{"compound": "[Bi(C2O4)(H2O)6]⁺(aq)", "system": "square antiprismatic, singlet, ligand bound by 2 carboxyl O; ligand, in any protonation state: oxalate", "method": "B3LYP-D4/C-PCM with 12 explicit outer waters", "mean bond length from Bi to the ligand's carboxyl O [Å]": 2.353, "mean bond length from Bi to water [Å]": 2.602, "number of hydrogen bonds donated to the outer waters": 12, "number of hydrogen bonds accepted from the outer waters": 6}